lautite (CuAsS) (Pnma) was studied in r2SCAN, where its elastic constant (C11) equals 146 GPa, its elastic constant (C12) equals 37.6 GPa, its elastic constant (C13) equals 60.4 GPa, its elastic constant (C22) equals 118 GPa, its elastic constant (C23) equals 61.2 GPa and its elastic constant (C33) equals 108 GPa. Within r2SCAN, triclinic In(SeO3)F (P-1) is found to have a shear modulus of 32.3 GPa, a Young's modulus of 79.1 GPa, a Poisson ratio of 0.23, a density of 5.04 g/cm³, a hydrostatic bulk modulus of 45.9 GPa and a universal anisotropy index of 2.0.